1. Cl2 over Mo(110) half covered by a (2×1) O adlayer in threefold hollows, coverage 0.89 per nm², reacted: split into 2 × Cl (on Mo), 1 Cl-Cl bond opened: vdW-DF2 closest bonding distance of adsorbate Cl to surface Mo 2.56 Å